| crystal | space group | case | functional | D(E) averaged from about 0.4 eV below to about 0.4 eV above E<sub>F</sub> [states/eV per atom] |
|---|---|---|---|---|
| Ag<sub>3</sub>Au<sub>5</sub>In<sub>6</sub>Sn<sub>2</sub> | Pmm2, orthorhombic | Au<sub>In</sub><sup>0</sup> (site 4 of 4), supercell of 32 atoms | r2SCAN meta-GGA | 0.323 |